- gaseous Zn(iBu), name: isobutylzinc: binary-encounter-Bethe (BEB) theory on G0W0 levels//ωB97X-D3(BJ) (remark: not checked against measurements) electron energy at the peak of the ionization cross section 74 eV
- gaseous Al(NH3), name: amminealuminium: binary-encounter-Bethe (BEB) theory on G0W0 levels//ωB97X-D3(BJ) (remark: not checked against measurements; a structure keeps a stray imaginary mode) electron energy at the peak of the ionization cross section 43 eV
- gaseous S(OH), name: hydroxosulfur: binary-encounter-Bethe (BEB) theory on G0W0 levels//ωB97X-D3(BJ) (remark: not checked against measurements) electron energy at the peak of the ionization cross section 74 eV
- gaseous ClF5, name: chlorine pentafluoride: binary-encounter-Bethe (BEB) theory on G0W0 levels//ωB97X-D3(BJ) (remark: not checked against measurements) electron energy at the peak of the ionization cross section 117 eV
- gaseous AlH2(NCO), name: dihydrido(isocyanato)aluminium: binary-encounter-Bethe (BEB) theory on G0W0 levels//ωB97X-D3(BJ) (remark: not checked against measurements) electron energy at the peak of the ionization cross section 77 eV
- gaseous SnCl2(OEt), name: dichloro(ethoxo)tin: binary-encounter-Bethe (BEB) theory on G0W0 levels//ωB97X-D3(BJ) (remark: not checked against measurements) electron energy at the peak of the ionization cross section 70 eV
- gaseous AlMe2(PH3), name: dimethyl(phosphine)aluminium: binary-encounter-Bethe (BEB) theory on G0W0 levels//ωB97X-D3(BJ) (remark: not checked against measurements) electron energy at the peak of the ionization cross section 60 eV
- gaseous BF2(NH2), name: aminodifluoroborane: binary-encounter-Bethe (BEB) theory on G0W0 levels//ωB97X-D3(BJ) (remark: not checked against measurements) electron energy at the peak of the ionization cross section 102 eV
- gaseous SiMe2(OiPr), name: isopropoxodimethylsilicon: binary-encounter-Bethe (BEB) theory on G0W0 levels//ωB97X-D3(BJ) (remark: not checked against measurements) electron energy at the peak of the ionization cross section 72 eV
- gaseous ZnEt2(NHMe2), name: (dimethylamine)diethylzinc: binary-encounter-Bethe (BEB) theory on G0W0 levels//ωB97X-D3(BJ) (remark: not checked against measurements) electron energy at the peak of the ionization cross section 77 eV
- gaseous Al(Me-amd), name: (N,N'-dimethylacetamidinato)aluminium: binary-encounter-Bethe (BEB) theory on G0W0 levels//ωB97X-D3(BJ) (remark: not checked against measurements) electron energy at the peak of the ionization cross section 68 eV
- gaseous CH2Br2, name: dibromomethane: binary-encounter-Bethe (BEB) theory on G0W0 levels//ωB97X-D3(BJ) (remark: not checked against measurements) electron energy at the peak of the ionization cross section 64 eV
- gaseous BCl2(NiPr2), name: dichloro(diisopropylamino)borane: binary-encounter-Bethe (BEB) theory on Hartree-Fock orbitals with an ωB97M-V threshold (remark: not checked against measurements) electron energy at the peak of the ionization cross section 76 eV
- gaseous Si(CF3)Cl3, name: trichloro(trifluoromethyl)silane: binary-encounter-Bethe (BEB) theory on G0W0 levels//ωB97X-D3(BJ) (remark: not checked against measurements) electron energy at the peak of the ionization cross section 85 eV
- gaseous BCl3(thf), name: trichloro(tetrahydrofuran)boron: binary-encounter-Bethe (BEB) theory on G0W0 levels//ωB97X-D3(BJ) (remark: not checked against measurements) electron energy at the peak of the ionization cross section 72 eV
- gaseous ZnEt2(NH3), name: amminediethylzinc: binary-encounter-Bethe (BEB) theory on G0W0 levels//ωB97X-D3(BJ) (remark: not checked against measurements) electron energy at the peak of the ionization cross section 76 eV
- gaseous SnMe3(vinyl), name: trimethyl(vinyl)tin: binary-encounter-Bethe (BEB) theory on G0W0 levels//ωB97X-D3(BJ) (remark: not checked against measurements) electron energy at the peak of the ionization cross section 67 eV
- gaseous NHCl2, name: dichloroamine: binary-encounter-Bethe (BEB) theory on G0W0 levels//ωB97X-D3(BJ) (remark: not checked against measurements) electron energy at the peak of the ionization cross section 73 eV
- gaseous Mg(tBu)2, name: bis(tert-butyl)magnesium: binary-encounter-Bethe (BEB) theory on G0W0 levels//ωB97X-D3(BJ) (remark: not checked against measurements) electron energy at the peak of the ionization cross section 68 eV
- gaseous GeF4(PMe3), name: tetrafluoro(trimethylphosphine)germanium: binary-encounter-Bethe (BEB) theory on G0W0 levels//ωB97X-D3(BJ) (remark: not checked against measurements) electron energy at the peak of the ionization cross section 88 eV
- gaseous GeCl3(dmp), name: trichloro(3-dimethylaminopropyl)germane: binary-encounter-Bethe (BEB) theory on G0W0 levels//ωB97X-D3(BJ) (remark: not checked against measurements) electron energy at the peak of the ionization cross section 70 eV
- gaseous SbH2Br, name: bromodihydridoantimony: binary-encounter-Bethe (BEB) theory on G0W0 levels//ωB97X-D3(BJ) (remark: not checked against measurements) electron energy at the peak of the ionization cross section 56 eV
- gaseous InCl3, name: indium trichloride: binary-encounter-Bethe (BEB) theory on G0W0 levels//ωB97X-D3(BJ) (remark: not checked against measurements) electron energy at the peak of the ionization cross section 72 eV
- gaseous GeH3(iBu), name: isobutylgermane: binary-encounter-Bethe (BEB) theory on G0W0 levels//ωB97X-D3(BJ) (remark: not checked against measurements) electron energy at the peak of the ionization cross section 68 eV